We ran r²SCAN on r²SCAN+rVV10 geometries on a surface Zn atom (bonded to 3 O, and to N of the adsorbate; 1.3 Å below the adsorbate-free surface's top heavy atom; one of 3 alike) beside the adsorbed product of the step OH* + N2H4 → NHNH2* + H2O on hydroxylated wurtzite ZnO(0001), with 5.6 bridging OH per nm² (coverage 0.92 per nm²) (remark: the slab has an unscreened polarization field; the product may have lower forms) and found that its ground-state QTAIM charge of Zn is 1.24 e, its QTAIM charge of Zn in the presence of the core hole, including the hole's charge is 1.83 e and its initial-state Zn 2p3/2 CLS range over like atoms (max − min) is 0.24 eV.
We ran DFT-r2SCAN on P on S's site in zinc-blende ZnS (F-43m) (charge -1) and found that its q<sub>Bader</sub>(Zn) averaged over 4 atoms 2.3 Å from the defect center is 0.81 e and its q<sub>Bader</sub>(S) averaged over 12 atoms 3.8 Å from the defect center is -0.94 e.